DFT results

DFT (PBEsol) predicts that Cd2SeTe [P-4m2] has a bulk modulus B_0 of 46 GPa.